Computed values

C8H7NO2 (#4), pressure: 1 GPa | HSE06+D3(BJ) | computed direct gap Eg,dir: 3.586 eV
thortveitite-type Zn2V2O7 | HSE06 | computed direct gap Eg,dir: 4.175 eV | hole effective mass mh* harmonically averaged over directions: 1.895 mₑ
CsAuC2 (#131) | GW (G0W0 from r2SCAN) | computed direct gap Eg,dir: 3.481 eV
C10H4Cl2N4S4 (#14) | HISS | computed direct gap Eg,dir: 1.668 eV | hole effective mass mh* harmonically averaged over directions: 0.878 mₑ
C26H10F4S4 (P21/c), at 2 GPa | rVV10 | computed direct gap Eg,dir: 1.934 eV
CsRbCa2As2 (#99) | DD-r2SCANH | computed direct gap Eg,dir: 2.758 eV
CsCuF6 (#148), biaxially strained by +0.5% in the (10-10) plane | HSE06 | computed direct gap Eg,dir: 2.958 eV | strain energy: 0.054 meV/atom | average of the two in-plane principal stresses (tension taken as positive): 0.108 GPa
TeAsBr (#156) | GW (G0W0 from r2SCAN) | computed direct gap Eg,dir: 1.687 eV
Fr2ZnCdAs2 (#187) | HSEsol+SOC (remark: doubtful: the gap is so narrow that the bands may be crossed or inverted) | computed direct gap Eg,dir: 0.063 eV
Ge2Bi2Se5 (#8) | HSE06 | computed direct gap Eg,dir: 0.776 eV
MgGa2SnN4 (#25), -3.6% uniaxial deformation along [010], cell otherwise fixed | DD-RSH-CAM | computed direct gap Eg,dir: 2.189 eV
Ba2TiSnO6 (#123), under +5.4% shear between [001] and [110] | HSE06 | computed direct gap Eg,dir: 4.410 eV | strain energy: 14.32 meV/atom | shear stress component: 6.399 GPa
Rb2TeBr2Cl2I2 (#12), ε_[010] = -4.5%, uniaxial | MN12-SX | computed direct gap Eg,dir: 2.642 eV | hole effective mass mh* harmonically averaged over directions: 1.480 mₑ
Cd4ZnSeTe4 (Cm) | revM06 | computed direct gap Eg,dir: 2.909 eV
Rb2AgBr7 (#139) | M06-SX | computed direct gap Eg,dir: 1.603 eV | hole effective mass mh* harmonically averaged over directions: 0.576 mₑ
CO2-III (Cmce), at 6 GPa | HSE06+D3 | computed direct gap Eg,dir: 9.332 eV | hole effective mass mh* harmonically averaged over directions: 2.019 mₑ